Relaxed structures from a DFT study of interstitial N at the C core of the basal 30° Shockley partial in SiC (P63mc)

They can include metastable forms and reference structures, such as a clean host or a free molecule. Learned potentials proposed many of the starting structures, and made any amorphous part.

The defect in the dipole's cell (C448NSi448, net moment 1 μB), relaxed in r2SCAN:
897
Lattice="19.1785 -20.1684 -0.681 18.2296 20.1684 0.7312 0 0 12.3107" pbc="T T T"
C 15.373 -0.33 0.033
Si 11.816 0.252 0.034
C 19.047 -2.833 0.145
Si 20.814 -2.199 0.123
C 17.274 -17.957 0.195
Si 20.848 -17.337 0.204
C 20.894 -5.354 0.234
Si 19.102 -4.728 0.217
C 13.721 -2.855 0.224
C 24.43 -2.8 0.178
Si 15.475 -2.218 0.156
Si 26.207 -2.137 0.192
C 10.127 -0.512 0.241
C 15.556 -15.434 0.284
C 20.895 -15.446 0.256
Si 19.12 -14.811 0.262
C 19.145 -12.915 0.29
C 24.51 -12.936 0.323
Si 15.587 -12.287 0.319
Si 20.93 -12.293 0.293
C 15.592 -10.402 0.315
C 20.934 -10.4 0.301
Si 17.369 -9.771 0.296
Si 22.715 -9.765 0.325
C 12.031 -7.886 0.339
C 17.359 -7.878 0.274
C 22.705 -7.862 0.316
Si 15.579 -7.257 0.284
Si 20.917 -7.245 0.279
C 15.555 -5.371 0.25
Si 13.772 -4.749 0.281
Si 24.472 -4.696 0.274
C 13.807 -12.902 0.358
C 10.257 -10.388 0.417
C 26.289 -10.405 0.39
Si 12.036 -9.77 0.363
Si 10.252 -7.274 0.391
Si 26.284 -7.211 0.393
C 10.246 -5.396 0.386
C 26.279 -5.299 0.357
Si 10.221 -2.355 0.378
Si 28.071 -9.767 0.458
C 28.066 -7.855 0.48
Si 8.466 -4.782 0.487
Si 29.894 -4.698 0.544
C 8.452 -2.906 0.534
C 31.673 -5.349 0.598
C 29.94 -2.8 0.603
Si 5 -2.225 0.647
C 3.219 -2.848 0.666
Si 31.754 -2.191 0.69
C 5.092 -0.332 0.745
C 31.881 -0.296 0.837
Si 3.342 0.307 0.776
Si 35.424 0.321 0.842
Si 30.143 0.345 0.909
C 3.442 2.197 0.888
C 30.204 2.243 1.023
Si 7.105 2.746 1.003
Si 33.743 2.845 0.962
C 7.114 4.662 1.027
Si 5.322 5.323 0.981
Si 28.481 2.972 1.138
Si 10.701 5.301 1.145
Si 32.02 5.376 1.066
C 10.692 7.215 1.138
Si 7.116 7.858 1.051
C 8.939 2.118 1.165
C 28.492 4.828 1.158
Si 26.712 5.421 1.235
C 26.71 7.298 1.225
Si 12.474 7.855 1.213
Si 28.489 7.906 1.165
C 12.465 9.756 1.221
Si 24.927 10.4 1.218
C 24.929 12.283 1.21
Si 12.472 12.925 1.25
C 24.999 2.253 1.31
Si 12.534 2.799 1.345
C 12.502 4.692 1.26
C 23.183 4.753 1.316
Si 16.075 5.348 1.326
Si 21.405 5.372 1.337
C 16.052 7.246 1.285
C 21.385 7.264 1.305
Si 17.828 7.875 1.303
Si 23.155 7.896 1.278
C 17.818 9.765 1.291
C 23.15 9.776 1.259
Si 14.249 10.391 1.263
Si 19.596 10.397 1.289
C 14.253 12.292 1.283
C 19.602 12.291 1.297
Si 17.827 12.915 1.307
Si 23.157 12.903 1.263
C 17.852 14.804 1.34
C 23.17 14.783 1.295
Si 16.08 15.439 1.34
Si 21.409 15.428 1.335
Si 25.073 0.353 1.431
C 14.347 2.193 1.41
C 19.702 2.215 1.42
Si 17.913 2.835 1.419
Si 23.224 2.865 1.365
C 17.864 4.725 1.354
C 16.132 17.334 1.403
Si 17.922 17.963 1.421
C 23.342 -0.298 1.518
Si 19.793 0.32 1.523
C 18.006 19.858 1.503
C 12.725 -0.346 1.62
C 18.034 -0.32 1.557
Si 9.18 0.259 1.577
Si 14.469 0.298 1.557
C 19.939 -17.961 1.727
Si 18.172 -17.33 1.742
C 16.374 -2.839 1.707
C 21.729 -2.823 1.684
Si 18.136 -2.208 1.667
Si 23.499 -2.182 1.681
C 18.22 -15.44 1.795
Si 16.45 -14.805 1.822
Si 21.797 -14.814 1.805
C 21.822 -12.916 1.832
Si 18.254 -12.29 1.832
C 18.26 -10.401 1.835
Si 20.039 -9.768 1.836
C 14.697 -7.883 1.833
C 20.028 -7.871 1.819
Si 18.243 -7.251 1.807
C 12.905 -5.392 1.842
C 18.217 -5.362 1.767
C 23.58 -5.335 1.815
Si 16.43 -4.734 1.774
Si 21.78 -4.718 1.767
C 27.206 -2.72 1.813
Si 12.831 -2.234 1.764
C 16.473 -12.911 1.85
Si 12.925 -12.272 1.906
Si 23.611 -12.297 1.856
C 12.927 -10.393 1.896
C 23.612 -10.399 1.871
Si 14.704 -9.771 1.857
Si 25.395 -9.76 1.918
C 9.365 -7.885 1.945
C 25.387 -7.848 1.922
Si 12.919 -7.269 1.866
Si 23.597 -7.231 1.859
Si 11.13 -4.786 1.916
Si 27.19 -4.653 1.902
C 11.106 -2.919 1.906
Si 9.366 -9.766 1.963
Si 7.588 -7.274 2.011
Si 28.965 -7.222 2.036
C 7.59 -5.4 2.035
C 28.975 -5.316 2.052
Si 5.829 -4.755 2.1
Si 7.61 -2.243 2.126
Si 29.051 -2.158 2.143
Si 32.581 -4.721 2.161
C 5.847 -2.866 2.168
C 32.632 -2.824 2.229
Si 2.351 -2.21 2.22
Si 34.431 -2.2 2.268
C 2.436 -0.315 2.303
Si 0.677 0.317 2.323
Si 5.961 0.301 2.309
Si 27.635 0.55 2.344
C 7.649 -0.365 2.356
C 34.522 -0.305 2.369
Si 32.764 0.33 2.403
Si 4.347 2.826 2.449
C 29.275 -0.292 2.453
C 6.119 2.182 2.484
C 32.848 2.22 2.496
C 4.397 4.716 2.502
Si 31.095 2.862 2.564
C 31.128 4.751 2.61
Si 8.009 5.318 2.587
C 8.01 7.227 2.6
C 27.621 2.369 2.701
Si 9.826 2.809 2.711
C 9.809 4.694 2.681
Si 29.372 5.42 2.689
C 29.378 7.297 2.696
Si 9.796 7.853 2.668
C 9.788 9.758 2.688
C 25.817 9.781 2.749
Si 25.852 2.918 2.819
C 25.829 4.791 2.792
Si 13.393 5.331 2.809
Si 24.056 5.397 2.839
C 13.374 7.234 2.769
C 18.722 7.255 2.847
C 24.045 7.283 2.815
Si 15.154 7.867 2.813
Si 20.494 7.883 2.842
Si 25.82 7.905 2.769
C 15.144 9.761 2.808
C 20.486 9.769 2.826
Si 11.57 10.396 2.75
Si 16.925 10.394 2.828
Si 22.262 10.4 2.804
C 11.569 12.303 2.775
C 16.931 12.291 2.841
C 22.266 12.288 2.805
Si 15.152 12.917 2.831
Si 20.494 12.913 2.836
C 11.646 2.189 2.899
C 22.356 2.23 2.922
Si 15.234 2.824 2.945
Si 20.576 2.847 2.943
C 15.189 4.714 2.869
C 20.528 4.736 2.887
Si 18.746 5.361 2.884
C 15.177 14.809 2.863
C 20.516 14.8 2.869
Si 18.749 15.435 2.888
C 18.797 17.33 2.949
C 26.053 -0.247 2.985
Si 22.443 0.335 3.035
C 17.032 2.207 2.969
C 15.369 -0.327 3.124
C 20.696 -0.312 3.077
Si 11.819 0.3 3.149
Si 17.13 0.312 3.082
C 19.046 -2.834 3.218
Si 15.475 -2.216 3.239
Si 20.811 -2.199 3.199
C 10.135 -0.37 3.205
C 17.274 -17.956 3.272
Si 20.838 -17.332 3.281
C 20.891 -15.442 3.333
Si 19.117 -14.809 3.339
C 15.554 -5.37 3.329
C 20.893 -5.354 3.312
Si 19.101 -4.728 3.293
C 13.722 -2.851 3.31
C 24.447 -2.787 3.255
Si 26.235 -2.117 3.276
C 15.556 -15.433 3.361
C 13.808 -12.902 3.434
C 19.143 -12.913 3.367
C 24.502 -12.923 3.401
Si 15.587 -12.286 3.396
Si 20.928 -12.29 3.37
C 15.592 -10.401 3.393
C 20.933 -10.399 3.379
Si 12.036 -9.769 3.441
Si 17.369 -9.77 3.373
Si 22.715 -9.764 3.402
C 12.031 -7.886 3.417
C 17.358 -7.877 3.352
C 22.705 -7.863 3.393
Si 15.578 -7.256 3.362
Si 20.917 -7.245 3.357
C 26.281 -5.299 3.433
Si 13.772 -4.744 3.362
Si 24.478 -4.69 3.351
Si 10.204 -2.241 3.423
C 10.257 -10.387 3.493
C 26.289 -10.401 3.469
Si 28.071 -9.765 3.535
Si 10.253 -7.275 3.474
Si 26.284 -7.21 3.47
C 10.246 -5.4 3.473
C 28.067 -7.853 3.557
Si 8.477 -4.778 3.565
Si 29.893 -4.698 3.627
C 8.472 -2.903 3.622
C 31.672 -5.348 3.676
C 3.216 -2.846 3.746
C 29.936 -2.802 3.693
Si 4.992 -2.22 3.729
Si 31.748 -2.186 3.775
C 5.072 -0.326 3.841
C 31.862 -0.292 3.934
Si 3.324 0.312 3.863
Si 8.595 0.284 3.946
Si 35.425 0.322 3.918
Si 30.103 0.353 4.004
C 3.428 2.202 3.966
Si 33.743 2.847 4.039
C 30.207 2.241 4.107
Si 7.039 2.812 4.057
C 7.085 4.701 4.1
Si 5.302 5.345 4.058
Si 32.021 5.376 4.142
Si 7.112 7.864 4.131
C 8.826 2.161 4.155
Si 28.476 2.928 4.225
C 28.488 4.803 4.239
Si 10.708 5.321 4.239
C 10.695 7.228 4.224
Si 28.488 7.909 4.241
Si 26.714 5.416 4.312
C 26.711 7.296 4.302
Si 12.477 7.862 4.294
C 12.467 9.76 4.299
C 23.15 9.775 4.337
Si 14.25 10.393 4.341
Si 24.926 10.4 4.295
C 24.927 12.281 4.288
Si 12.472 12.925 4.328
Si 23.156 12.907 4.339
C 24.998 2.262 4.384
Si 12.538 2.804 4.44
Si 23.224 2.865 4.439
C 12.504 4.699 4.351
C 17.866 4.726 4.431
C 23.183 4.753 4.393
Si 16.078 5.351 4.403
Si 21.405 5.372 4.413
C 16.053 7.248 4.362
C 21.384 7.264 4.382
Si 17.829 7.876 4.38
Si 23.155 7.896 4.355
C 17.818 9.766 4.368
Si 19.596 10.398 4.366
C 14.253 12.294 4.361
C 19.602 12.291 4.374
Si 17.827 12.915 4.385
C 17.851 14.804 4.417
C 23.17 14.79 4.371
Si 16.08 15.439 4.417
Si 21.407 15.43 4.412
Si 25.111 0.37 4.491
C 14.349 2.196 4.497
C 19.706 2.216 4.497
Si 17.918 2.837 4.495
C 16.132 17.334 4.479
Si 17.921 17.964 4.497
C 18.049 -0.321 4.63
C 23.36 -0.289 4.578
Si 19.799 0.32 4.598
C 18.006 19.859 4.579
Si 18.143 -2.209 4.742
C 12.697 -0.345 4.734
Si 14.463 0.301 4.656
C 19.935 -17.96 4.807
Si 18.17 -17.329 4.821
C 18.221 -5.364 4.844
Si 16.436 -4.737 4.849
Si 21.781 -4.716 4.843
C 16.385 -2.844 4.78
C 21.73 -2.82 4.758
Si 23.503 -2.174 4.753
C 18.219 -15.439 4.873
Si 16.449 -14.805 4.9
Si 21.792 -14.813 4.883
C 16.473 -12.912 4.927
C 21.82 -12.915 4.91
Si 18.254 -12.29 4.91
Si 23.607 -12.293 4.936
C 18.26 -10.401 4.912
Si 14.703 -9.769 4.935
Si 20.039 -9.769 4.914
C 14.693 -7.879 4.911
C 20.029 -7.872 4.897
Si 12.913 -7.263 4.943
Si 18.245 -7.252 4.884
Si 23.597 -7.23 4.936
C 12.893 -5.377 4.92
C 23.581 -5.335 4.889
C 27.197 -2.73 4.894
Si 12.829 -2.228 4.85
Si 12.926 -12.273 4.983
C 12.928 -10.395 4.972
C 23.611 -10.396 4.951
Si 9.365 -9.772 5.04
Si 25.394 -9.758 4.997
C 9.361 -7.894 5.021
C 25.388 -7.846 4.999
Si 11.115 -4.752 4.991
Si 27.187 -4.657 4.981
C 11.07 -2.837 4.987
Si 7.587 -7.277 5.086
Si 28.964 -7.223 5.115
C 7.591 -5.401 5.11
C 28.972 -5.32 5.131
Si 5.83 -4.755 5.177
Si 32.582 -4.722 5.238
C 5.856 -2.862 5.245
Si 7.632 -2.264 5.2
Si 29.022 -2.147 5.222
C 32.637 -2.826 5.304
Si 2.344 -2.21 5.297
Si 34.434 -2.2 5.345
C 7.714 -0.37 5.404
C 2.424 -0.315 5.385
C 34.531 -0.305 5.444
Si 0.669 0.318 5.403
Si 5.966 0.298 5.397
C 29.163 -0.262 5.514
Si 32.777 0.332 5.472
Si 4.335 2.827 5.526
C 6.108 2.183 5.554
C 32.852 2.222 5.574
Si 31.099 2.864 5.638
C 4.392 4.717 5.58
Si 9.781 2.74 5.748
C 9.795 4.656 5.741
C 31.129 4.753 5.687
Si 8.003 5.316 5.662
C 8.01 7.227 5.677
Si 9.795 7.86 5.748
C 27.592 2.373 5.774
Si 29.374 5.422 5.758
C 13.379 7.239 5.847
C 29.379 7.298 5.769
Si 25.818 7.903 5.846
C 9.787 9.762 5.766
C 25.816 9.778 5.826
Si 11.571 10.397 5.829
Si 25.838 2.928 5.894
C 15.196 4.718 5.945
C 25.823 4.798 5.871
Si 13.402 5.339 5.886
Si 24.052 5.4 5.916
C 18.722 7.255 5.925
C 24.043 7.283 5.892
Si 15.157 7.87 5.891
Si 20.494 7.883 5.919
C 15.145 9.762 5.886
C 20.486 9.769 5.903
Si 16.926 10.395 5.906
Si 22.262 10.4 5.881
C 11.569 12.304 5.853
C 16.932 12.292 5.919
C 22.266 12.289 5.882
Si 15.153 12.917 5.909
Si 20.493 12.913 5.913
C 15.179 14.808 5.941
C 20.514 14.8 5.946
C 25.947 -0.284 6.041
C 11.61 2.144 5.971
C 17.043 2.208 6.045
C 22.36 2.23 6
Si 15.246 2.828 6.021
Si 20.579 2.847 6.021
C 20.529 4.735 5.965
Si 18.747 5.361 5.962
Si 18.746 15.435 5.966
C 18.792 17.33 6.027
Si 17.154 0.312 6.149
Si 22.455 0.335 6.105
Si 27.589 0.554 6.138
C 15.414 -0.332 6.183
C 20.705 -0.311 6.154
C 19.049 -2.833 6.296
C 24.43 -2.8 6.333
Si 15.493 -2.22 6.309
Si 20.815 -2.199 6.276
Si 26.207 -2.137 6.347
Si 11.8 0.255 6.306
C 17.274 -17.957 6.352
Si 20.838 -17.333 6.361
C 15.556 -15.434 6.44
C 20.891 -15.443 6.412
Si 19.117 -14.809 6.418
C 19.143 -12.914 6.445
Si 20.928 -12.292 6.45
C 17.362 -7.88 6.429
Si 15.582 -7.261 6.44
Si 20.917 -7.245 6.434
C 15.562 -5.376 6.404
C 20.895 -5.354 6.389
Si 13.783 -4.757 6.436
Si 19.103 -4.728 6.371
Si 24.471 -4.696 6.429
C 13.745 -2.867 6.374
C 13.807 -12.903 6.512
C 24.502 -12.926 6.478
Si 15.587 -12.288 6.473
C 15.593 -10.403 6.469
C 20.933 -10.4 6.458
C 26.288 -10.402 6.547
Si 12.037 -9.774 6.517
Si 17.37 -9.772 6.451
Si 22.715 -9.763 6.482
C 12.032 -7.892 6.494
C 22.705 -7.862 6.472
Si 10.252 -7.285 6.544
Si 26.284 -7.21 6.55
C 10.246 -5.413 6.543
C 26.279 -5.299 6.513
C 10.257 -10.39 6.57
Si 28.071 -9.765 6.615
C 28.066 -7.853 6.636
Si 8.475 -4.797 6.645
Si 10.239 -2.329 6.619
Si 29.894 -4.697 6.7
C 8.472 -2.917 6.707
C 31.673 -5.348 6.754
C 3.211 -2.848 6.82
C 29.94 -2.8 6.758
Si 4.983 -2.226 6.8
Si 31.754 -2.19 6.846
C 5.069 -0.331 6.914
Si 8.59 0.249 6.934
Si 3.319 0.311 6.939
C 31.882 -0.296 6.993
Si 35.423 0.322 7
C 3.428 2.2 7.045
C 10.223 -0.519 7.132
Si 30.143 0.345 7.064
Si 7.035 2.8 7.127
Si 33.743 2.846 7.118
Si 5.303 5.34 7.135
C 8.805 2.114 7.213
C 30.204 2.243 7.178
C 7.086 4.69 7.175
Si 32.02 5.375 7.221
Si 7.113 7.862 7.209
Si 28.481 2.972 7.293
C 28.492 4.828 7.313
Si 10.706 5.308 7.299
C 10.694 7.22 7.294
Si 28.489 7.905 7.319
C 12.508 4.695 7.413
Si 26.711 5.42 7.39
C 16.054 7.248 7.441
C 26.71 7.297 7.379
Si 12.476 7.859 7.37
Si 23.154 7.895 7.433
C 12.466 9.759 7.376
C 17.818 9.766 7.446
C 23.149 9.774 7.414
Si 14.25 10.393 7.419
Si 19.596 10.398 7.444
Si 24.926 10.397 7.372
C 14.253 12.293 7.438
C 24.926 12.278 7.364
Si 12.472 12.925 7.406
Si 23.156 12.905 7.416
C 23.169 14.79 7.446
C 24.999 2.253 7.465
Si 12.543 2.801 7.498
Si 23.224 2.864 7.52
C 17.867 4.726 7.51
C 23.183 4.752 7.471
Si 16.08 5.351 7.482
Si 21.405 5.372 7.492
C 21.384 7.264 7.46
Si 17.829 7.876 7.458
C 19.602 12.291 7.452
Si 17.826 12.915 7.463
C 17.851 14.804 7.495
Si 16.08 15.439 7.496
Si 21.404 15.427 7.489
Si 25.072 0.353 7.586
C 14.362 2.195 7.562
C 19.707 2.216 7.575
Si 17.92 2.837 7.574
C 16.131 17.334 7.558
Si 17.92 17.964 7.577
C 18.05 -0.319 7.712
C 23.341 -0.297 7.673
Si 14.54 0.299 7.706
Si 19.802 0.32 7.678
C 18.005 19.859 7.662
C 21.728 -2.823 7.839
Si 18.145 -2.209 7.822
Si 23.499 -2.181 7.837
C 12.848 -0.364 7.765
C 19.941 -17.962 7.888
Si 18.173 -17.33 7.901
C 18.223 -5.365 7.922
Si 16.438 -4.738 7.928
Si 21.78 -4.718 7.922
C 16.387 -2.844 7.861
Si 12.873 -2.26 7.917
C 18.221 -15.441 7.952
Si 16.45 -14.805 7.979
Si 21.798 -14.82 7.962
C 16.473 -12.912 8.006
C 21.823 -12.92 7.987
Si 18.255 -12.291 7.988
Si 23.609 -12.297 8.015
C 18.261 -10.403 7.991
C 23.611 -10.399 8.029
Si 14.708 -9.777 8.013
Si 20.04 -9.77 7.992
C 14.705 -7.894 7.988
C 20.03 -7.873 7.975
Si 12.929 -7.287 8.02
Si 18.246 -7.253 7.962
Si 23.597 -7.231 8.016
C 12.927 -5.42 7.996
C 23.58 -5.335 7.97
C 27.206 -2.72 7.968
Si 12.925 -12.275 8.061
C 12.929 -10.397 8.05
Si 9.365 -9.774 8.117
Si 25.394 -9.761 8.076
C 9.363 -7.896 8.098
C 25.387 -7.848 8.078
Si 11.154 -4.834 8.067
Si 27.19 -4.654 8.058
C 11.165 -3.003 8.054
Si 7.586 -7.285 8.163
Si 28.965 -7.222 8.192
C 7.586 -5.413 8.183
C 28.975 -5.316 8.207
Si 7.599 -2.281 8.249
Si 5.827 -4.764 8.253
Si 32.581 -4.721 8.317
C 5.842 -2.865 8.317
Si 29.051 -2.158 8.298
N 7.606 -0.415 8.298
C 32.632 -2.824 8.384
Si 2.347 -2.211 8.377
Si 34.431 -2.2 8.424
C 2.437 -0.316 8.468
C 34.522 -0.305 8.525
Si 0.677 0.317 8.484
Si 5.955 0.274 8.472
Si 27.635 0.55 8.499
C 29.275 -0.292 8.609
Si 32.763 0.33 8.559
C 6.129 2.149 8.628
Si 4.347 2.812 8.607
C 32.848 2.22 8.652
Si 31.095 2.862 8.719
C 4.401 4.705 8.658
Si 8.006 5.308 8.738
C 10.238 -0.495 8.777
Si 9.804 2.752 8.797
C 9.803 4.659 8.801
C 31.128 4.751 8.766
Si 29.372 5.419 8.844
C 8.01 7.22 8.753
Si 9.795 7.849 8.824
C 9.788 9.756 8.843
C 27.621 2.369 8.856
C 25.829 4.791 8.947
C 13.376 7.233 8.923
C 29.378 7.296 8.851
Si 25.819 7.903 8.925
C 25.816 9.777 8.904
Si 11.57 10.395 8.906
C 11.569 12.302 8.93
C 11.644 2.161 9.025
Si 25.852 2.918 8.975
C 15.193 4.716 9.023
C 20.528 4.736 9.043
Si 13.397 5.331 8.962
Si 18.747 5.361 9.041
Si 24.055 5.396 8.994
C 18.722 7.255 9.003
C 24.044 7.281 8.97
Si 15.155 7.867 8.969
Si 20.494 7.883 8.997
C 15.144 9.761 8.963
C 20.486 9.769 8.981
Si 16.926 10.394 8.984
Si 22.262 10.399 8.958
C 16.931 12.291 8.997
C 22.266 12.287 8.958
Si 15.152 12.916 8.987
Si 20.494 12.912 8.99
C 15.177 14.809 9.019
C 20.514 14.799 9.023
Si 18.747 15.435 9.043
C 26.053 -0.247 9.14
C 17.041 2.207 9.123
C 22.357 2.23 9.079
Si 15.242 2.826 9.097
Si 20.577 2.847 9.1
C 18.794 17.329 9.104
C 20.697 -0.311 9.236
Si 11.867 0.268 9.203
Si 17.153 0.312 9.24
Si 22.444 0.335 9.193
C 15.41 -0.331 9.279
C 17.274 -17.957 9.429
Si 20.85 -17.339 9.442
Si 19.102 -4.729 9.45
C 19.047 -2.834 9.377
C 24.446 -2.787 9.41
Si 15.495 -2.22 9.394
Si 20.812 -2.199 9.356
Si 26.235 -2.117 9.431
C 15.556 -15.434 9.517
C 20.898 -15.448 9.491
Si 19.121 -14.812 9.496
C 19.145 -12.916 9.523
Si 20.931 -12.295 9.528
C 15.594 -10.405 9.55
C 20.934 -10.402 9.535
Si 17.37 -9.773 9.529
C 17.363 -7.88 9.508
C 22.705 -7.864 9.55
Si 15.584 -7.262 9.518
Si 20.917 -7.245 9.513
C 15.565 -5.377 9.484
C 20.894 -5.354 9.468
Si 13.786 -4.76 9.515
Si 24.477 -4.69 9.506
C 13.75 -2.869 9.463
Si 10.239 -2.288 9.523
C 13.808 -12.903 9.59
C 24.505 -12.932 9.555
Si 15.587 -12.289 9.553
C 10.257 -10.389 9.649
C 26.289 -10.406 9.625
Si 12.038 -9.776 9.597
Si 22.715 -9.766 9.56
C 12.034 -7.895 9.572
Si 10.252 -7.294 9.628
Si 26.284 -7.211 9.626
C 10.247 -5.429 9.619
C 26.281 -5.299 9.589
Si 28.071 -9.768 9.691
C 28.066 -7.855 9.713
Si 8.483 -4.796 9.7
C 8.483 -2.917 9.725
C 31.672 -5.349 9.832
Si 29.893 -4.699 9.782
C 29.936 -2.802 9.849
Si 8.824 0.252 9.823
C 3.214 -2.849 9.898
Si 4.991 -2.233 9.891
Si 31.748 -2.186 9.931
C 5.111 -0.343 10.004
Si 3.349 0.303 10.024
C 31.861 -0.292 10.089
Si 35.426 0.321 10.075
C 3.447 2.192 10.129
Si 30.103 0.353 10.159
C 8.846 2.139 10.242
Si 7.074 2.774 10.2
Si 33.743 2.846 10.195
Si 5.314 5.331 10.214
C 30.207 2.241 10.262
C 7.094 4.678 10.251
Si 32.021 5.375 10.298
Si 7.115 7.855 10.287
Si 28.476 2.928 10.38
C 28.488 4.803 10.395
Si 10.699 5.288 10.382
C 10.69 7.207 10.374
Si 12.473 7.853 10.447
Si 28.488 7.907 10.397
C 24.927 12.278 10.443
C 24.998 2.262 10.54
C 12.503 4.689 10.495
C 23.183 4.753 10.549
Si 26.713 5.415 10.468
C 16.053 7.247 10.518
C 21.384 7.264 10.538
C 26.71 7.295 10.457
Si 17.828 7.876 10.536
Si 23.154 7.895 10.511
C 12.464 9.754 10.454
C 17.818 9.765 10.524
C 23.149 9.775 10.492
Si 14.248 10.391 10.497
Si 19.596 10.397 10.522
Si 24.926 10.397 10.451
C 14.252 12.292 10.516
C 19.602 12.291 10.53
Si 12.472 12.924 10.484
Si 17.827 12.914 10.54
Si 23.156 12.901 10.493
C 23.168 14.783 10.522
Si 25.111 0.37 10.647
C 14.349 2.191 10.638
Si 12.537 2.794 10.573
Si 23.224 2.865 10.596
C 17.865 4.726 10.588
Si 16.077 5.35 10.56
Si 21.405 5.372 10.57
C 17.852 14.804 10.573
Si 16.08 15.438 10.573
Si 21.405 15.426 10.567
C 16.133 17.334 10.635
C 23.36 -0.289 10.735
C 19.705 2.216 10.655
Si 17.917 2.837 10.652
Si 17.922 17.963 10.654
C 18.006 19.858 10.737
C 12.704 -0.361 10.816
C 18.049 -0.32 10.796
Si 14.467 0.296 10.778
Si 19.799 0.32 10.759
C 16.386 -2.844 10.944
C 21.73 -2.82 10.915
Si 18.144 -2.209 10.903
Si 23.503 -2.174 10.909
C 19.941 -17.963 10.963
Si 18.174 -17.331 10.977
C 18.221 -15.442 11.029
Si 21.805 -14.823 11.04
Si 18.246 -7.253 11.041
C 18.222 -5.364 11.001
C 23.581 -5.335 11.045
Si 16.437 -4.737 11.008
Si 21.782 -4.717 10.999
C 27.197 -2.731 11.049
Si 12.831 -2.246 10.982
Si 16.45 -14.806 11.056
C 16.474 -12.913 11.084
C 21.825 -12.922 11.066
Si 12.926 -12.273 11.139
Si 18.255 -12.291 11.066
Si 23.613 -12.301 11.092
C 12.928 -10.396 11.13
C 18.261 -10.403 11.069
C 23.612 -10.401 11.106
Si 14.704 -9.772 11.09
Si 20.039 -9.77 11.069
C 14.697 -7.884 11.066
C 20.029 -7.873 11.053
Si 12.917 -7.27 11.097
Si 23.597 -7.231 11.091
C 12.902 -5.39 11.072
Si 11.124 -4.777 11.126
Si 27.188 -4.657 11.136
C 11.087 -2.888 11.095
Si 9.365 -9.773 11.198
Si 25.395 -9.761 11.152
C 9.363 -7.896 11.18
C 25.388 -7.848 11.155
Si 7.589 -7.277 11.241
Si 28.964 -7.225 11.27
C 7.594 -5.4 11.257
C 28.973 -5.321 11.286
Si 5.824 -4.771 11.331
Si 7.614 -2.309 11.294
C 7.739 -0.47 11.27
Si 32.583 -4.722 11.393
C 5.84 -2.895 11.393
Si 29.022 -2.147 11.377
C 9.227 -0.306 11.444
C 32.637 -2.827 11.46
Si 2.35 -2.213 11.455
Si 34.434 -2.2 11.501
C 2.435 -0.319 11.538
C 34.53 -0.306 11.599
Si 0.677 0.316 11.557
Si 6.075 0.272 11.561
Si 32.776 0.331 11.627
C 29.163 -0.262 11.67
C 6.173 2.16 11.721
C 32.852 2.221 11.729
Si 4.377 2.807 11.691
C 4.41 4.702 11.737
Si 31.099 2.864 11.793
C 31.129 4.753 11.843
Si 8.011 5.293 11.816
C 8.012 7.212 11.832
C 27.592 2.373 11.93
Si 9.805 2.682 11.903
C 9.797 4.624 11.894
Si 29.373 5.422 11.913
C 29.379 7.298 11.925
Si 9.793 7.848 11.9
C 9.787 9.755 11.92
Si 25.838 2.929 12.05
C 25.823 4.798 12.027
Si 13.395 5.331 12.038
C 13.376 7.233 12.001
C 24.043 7.284 12.048
Si 15.154 7.867 12.046
Si 25.818 7.903 12.002
C 15.144 9.76 12.041
C 25.816 9.778 11.982
Si 11.569 10.393 11.983
Si 22.262 10.4 12.036
C 11.569 12.301 12.008
C 22.267 12.288 12.037
C 11.639 2.139 12.107
C 15.19 4.713 12.1
C 20.528 4.735 12.121
Si 18.746 5.36 12.119
Si 24.052 5.4 12.072
C 18.722 7.255 12.081
Si 20.494 7.883 12.075
C 20.486 9.769 12.059
Si 16.925 10.394 12.061
C 16.931 12.291 12.075
Si 15.152 12.915 12.064
Si 20.494 12.912 12.069
C 15.179 14.807 12.096
C 20.515 14.799 12.102
Si 18.748 15.435 12.122
C 25.947 -0.284 12.196
C 17.033 2.206 12.2
C 22.359 2.23 12.157
Si 15.235 2.822 12.174
Si 20.577 2.846 12.178
C 18.795 17.329 12.182
C 20.703 -0.311 12.313
Si 17.131 0.311 12.309
Si 22.455 0.335 12.263
Si 27.59 0.554 12.293
